Relaxed structures from a DFT study of Mg on B's site next to a vacancy of N in BN (F-43m)

They can include metastable forms, forms that only their symmetry keeps from distorting, and reference structures, such as a clean host or a free molecule. Many lattices were held, and may come from another functional. Learned potentials proposed many of the starting structures, and made any amorphous part.

A supercell with the defect (107 B, 1 Mg and 107 N atoms, charge +2), relaxed in r2SCAN:
215
Lattice="0 10.8294 0 -10.8294 0 0 0 0 10.8294" pbc="T T T"
B -9.017 1.812 0.021
B -5.372 1.771 0.042
B -1.816 1.798 0.009
B -7.231 3.599 0.019
B -0.047 3.642 0.041
B -1.822 5.425 0.009
B -9.058 5.457 0.042
B -3.612 7.217 0.002
B -0.014 7.234 0.014
B -9.031 9.014 0.009
B -5.405 9.007 0.009
B -1.806 9.023 0.007
B -7.187 10.783 0.041
B -3.596 10.816 0.014
B -0.006 10.823 0.007
N -9.921 0.908 0.896
N -6.309 0.893 0.909
N -2.71 0.901 0.911
N -8.122 2.707 0.905
N -4.514 2.705 0.901
N -0.906 2.71 0.903
N -9.936 4.52 0.91
N -6.325 4.504 0.892
N -2.715 4.513 0.9
N -8.125 6.315 0.901
N -4.518 6.312 0.897
N -0.909 6.321 0.906
N -9.928 8.12 0.911
N -6.317 8.114 0.9
N -2.709 8.12 0.905
N -8.119 9.924 0.903
N -4.509 9.92 0.906
N -0.903 9.926 0.909
B -9.024 0 1.811
B -7.218 1.8 1.818
B -3.603 1.799 1.811
B 0.001 1.805 1.811
B -9.03 3.611 1.818
B -5.417 3.608 1.805
B -1.814 3.617 1.81
B -7.221 5.412 1.805
B -3.612 5.418 1.802
B -0.014 5.429 1.819
B -9.031 7.226 1.811
B -5.412 7.217 1.802
B -1.808 7.225 1.81
B -7.213 9.016 1.809
B -3.604 9.021 1.81
B -0.001 9.028 1.813
B -5.4 10.816 1.819
B -1.801 10.828 1.813
N -8.119 0.901 2.705
N -4.504 0.902 2.705
N -0.9 0.906 2.707
N -9.929 2.711 2.705
N -6.316 2.707 2.704
N -2.713 2.709 2.702
N -8.122 4.513 2.704
N -4.515 4.512 2.7
N -0.909 4.519 2.704
N -9.928 6.325 2.705
N -6.317 6.315 2.7
N -2.709 6.319 2.705
N -8.12 8.116 2.702
N -4.51 8.12 2.705
N -0.902 8.125 2.711
N -9.924 9.93 2.707
N -6.31 9.92 2.704
N -2.704 9.927 2.711
B -10.823 0.006 3.619
B -9.029 1.801 3.612
B -5.406 1.798 3.599
B -1.806 1.809 3.608
B -7.225 3.604 3.603
B -3.605 3.617 3.6
B -0.01 3.615 3.605
B -9.031 5.423 3.599
B -5.405 5.425 3.592
B -1.806 5.422 3.608
B -7.213 7.225 3.6
B -3.604 7.226 3.606
B -0.001 7.228 3.613
B -9.02 9.023 3.608
B -5.407 9.023 3.608
B -1.8 9.029 3.614
B -7.214 10.82 3.605
B -3.601 10.828 3.613
N -9.92 0.91 4.517
N -6.29 0.902 4.487
N -2.707 0.906 4.515
N -8.123 2.706 4.506
N -4.511 2.71 4.509
N -0.92 2.714 4.494
N -9.927 4.539 4.487
N -6.311 4.518 4.502
N -2.711 4.519 4.505
N -8.119 6.318 4.509
N -4.509 6.321 4.505
N -0.903 6.324 4.511
N -9.923 8.122 4.515
N -6.31 8.119 4.505
N -2.704 8.125 4.513
N -8.115 9.909 4.494
N -4.505 9.926 4.511
N -0.898 9.932 4.517
B -9.002 0.002 5.416
B -1.796 0.006 5.42
B -10.828 1.827 5.416
B -7.22 1.76 5.377
B -3.604 1.805 5.415
B -9.069 3.609 5.377
B -5.373 3.642 5.367
B -1.81 3.615 5.405
B -3.595 5.429 5.4
B -0.006 5.423 5.408
B -7.187 5.456 5.367
B -9.024 7.226 5.415
B -5.4 7.234 5.4
B -1.801 7.228 5.413
B -10.823 9.034 5.42
B -7.214 9.02 5.405
B -3.601 9.028 5.413
B -5.407 10.823 5.408
N -8.01 0.815 6.23
N -10.014 2.819 6.23
N -4.518 0.908 6.323
N -0.898 0.91 6.325
N -6.333 2.708 6.335
N -2.71 2.711 6.316
N -8.121 4.496 6.335
N -4.505 4.52 6.308
N -0.927 4.539 6.317
N -9.921 6.311 6.323
N -6.309 6.324 6.308
N -2.71 6.325 6.316
N -8.118 8.12 6.316
N -4.504 8.12 6.316
N -0.9 8.122 6.32
N -9.919 9.931 6.325
N -6.29 9.902 6.317
N -2.707 9.93 6.32
B -6.998 3.831 6.999
B -10.827 0.002 7.242
B -3.604 0 7.22
B -5.394 1.813 7.227
B -1.802 1.801 7.215
B -3.596 3.611 7.214
B -0.038 3.61 7.175
B -9.017 5.435 7.227
B -1.815 5.424 7.213
B -5.372 5.458 7.185
B -7.218 7.233 7.214
B -3.603 7.226 7.213
B 0.001 7.226 7.22
B -9.028 9.027 7.215
B -5.405 9.014 7.213
B -1.806 9.023 7.224
B -7.22 10.792 7.175
Mg -8.785 2.044 7.457
N -6.333 0.92 8.123
N -2.71 0.901 8.126
N -4.509 2.707 8.122
N -0.908 2.706 8.121
N -9.91 4.497 8.123
N -6.331 4.499 8.117
N -2.711 4.514 8.122
N -8.122 6.32 8.122
N -4.514 6.315 8.119
N -0.906 6.318 8.125
N -9.928 8.12 8.126
N -6.316 8.118 8.122
N -2.713 8.117 8.125
N -8.123 9.921 8.121
N -4.511 9.924 8.125
N -0.92 9.909 8.129
N -10.014 0.816 8.235
B -3.596 1.8 9.026
B -0.038 1.761 9.024
B -5.395 3.599 9.013
B -1.811 3.605 9.019
B -7.231 5.434 9.013
B -3.61 5.412 9.023
B -9.029 7.233 9.026
B -5.417 7.22 9.023
B -1.814 7.225 9.031
B -7.225 9.018 9.019
B -3.605 9.016 9.031
B -0.01 9.02 9.029
B -9.068 10.792 9.024
B -1.81 10.82 9.029
B -0.047 5.456 9.056
B -5.373 10.783 9.056
B -6.998 1.584 9.246
B -9.245 3.831 9.246
N -8.121 0.92 9.911
N -4.505 0.893 9.935
N -9.91 2.708 9.911
N -6.331 2.702 9.913
N -2.711 2.707 9.928
N -8.127 4.498 9.913
N -4.523 4.504 9.919
N -0.912 4.518 9.933
N -9.936 6.324 9.935
N -6.325 6.306 9.919
N -2.715 6.315 9.927
N -8.122 8.118 9.928
N -4.515 8.114 9.927
N -0.909 8.119 9.934
N -6.311 9.917 9.933
N -2.711 9.92 9.934
N -0.927 0.902 9.954
N -9.927 9.902 9.954
B -3.61 3.608 10.827
B -5.419 5.411 10.825
B -7.221 7.22 10.827
